InGaZnO$_{4}$ quenched into the amorphous state at 270 K ps⁻¹, metal atom (of those within 4 Å) whose 1s level changes most at interstitial H (charge +1) by DFT (r2SCAN) (remark: such values missed their lab check; a learned potential made the glass; some sites include a lasting rearrangement of the glass) -> size of the quadrupole coupling C_Q of ⁷¹Ga (mean over 12 sites where that is Ga) 17.7 MHz, size of the quadrupole coupling C_Q of ⁷¹Ga (lowest of 12 sites where that is Ga) 6.8 MHz, size of the quadrupole coupling C_Q of ⁷¹Ga (highest of 12 sites where that is Ga) 28.1 MHz, scatter (1σ) of the size of the quadrupole coupling C_Q of ⁷¹Ga (over 12 sites where that is Ga) 6.4 MHz, size of the quadrupole coupling C_Q of ⁷¹Ga (mean over the 9 sites where it's bonded to 4 O) 16.9 MHz, size of the quadrupole coupling C_Q of ⁷¹Ga (mean over the 3 sites where it's bonded to 5 O) 20.1 MHz
a-In–Ga–Zn–O with cation ratio In:Ga:Zn = 4:2:3, In atom (neighbours O at 2.02, 2.14, 2.19, 2.26 and 2.29 Å; H at 1.94 Å; nearest metal In at 3.07 Å; 1.94 Å from the defect) at an O vacancy holding two H (charge +2; as one H on metal and a hydroxyl; the missing O was bonded to 3 In and 1 Zn; nearest metals In at 2.0 Å, Zn at 2.1 Å, In at 2.3 Å, In at 2.7 Å and Ga at 3.1 Å) by DFT (r2SCAN) (remark: such values missed their lab check, which had only other elements; a learned potential made the glass; the sign means little, as η is near 1) -> quadrupole coupling C_Q of ¹¹⁵In 216 MHz, field-gradient asymmetry η 0.93
reaction Ru(PhEt)(chd)(g) → Ru(s) + PhEt(g) + C6H6(g) + H2(g), PhEt: ethylbenzene, chd: 1,3-cyclohexadiene by ωB97M-V with measured sublimation enthalpies (remark: this method missed its lab check) -> reaction enthalpy at 298 K -1.36 eV
hydrogenated amorphous silicon carbonitride (SiCN:H) with 21% H (modelled as Si46N32C26H28), one Ne atom by rev-vdW-DF2 on r²SCAN+rVV10 geometries (remark: not checked against measurements; the glass is a bond-switching model; in some cells counted from a lower form of the glass) -> solution energy at the lowest site (from the free gas, negative if bound, median over 5 cells) -0.10 eV